DFT results

PN<sub>2</sub>Cl<sub>5</sub> (P1, triclinic), at 1.5 GPa; evGW@r²SCAN; theoretical band gap: 7.2 eV